Computed values

Compound; Space group; Case; Theory; Result
bixbyite In2O3; Ia-3; Cu on In's site, charge -1, spin 1/2, on the In site with 6 O at a mean 2.19 Å, about C2 symmetry, nucleus: In with 6 O at 2.15 to 2.23 Å, 3.29 Å from the atom with the most spin, mean of 2 alike; DD-PBE0 on HSE06 geometries; "¹¹⁵In nuclear quadrupole coupling constant 96.4 MHz; site spin magnetisation (Voronoi-cell integration) -0.001 electrons"
InGaZnO4; P2/m; Li on the Zn site, Ga and Zn ordered in rows, charge 0, spin 1/2, about C1 symmetry, nucleus: In with 6 O at 2.14 to 2.26 Å, 3.11 Å from the atom with the most spin; DD-PBE0 on HSE06 geometries; "¹¹⁵In nuclear quadrupole coupling constant 209 MHz; site spin magnetisation (Voronoi-cell integration) -0.003 electrons"
sapphire (Al2O3); -; In on the Al site, charge +1, spin 1/2, about C1 symmetry, nucleus: In with 6 O at 1.99 to 2.37 Å, part of the defect, 2.37 Å from the atom with the most spin; HSE06; "¹¹⁵In nuclear quadrupole coupling constant 218 MHz; asymmetry parameter of the electric-field-gradient (EFG) tensor 0.12; site spin magnetisation (Voronoi-cell integration) 0.004 electrons; atomic s spin population ρs (PAW sphere) -0.006 electrons; atomic p spin population ρp (PAW sphere) -0.006 electrons; atomic d spin population ρd (PAW sphere) 0.014 electrons"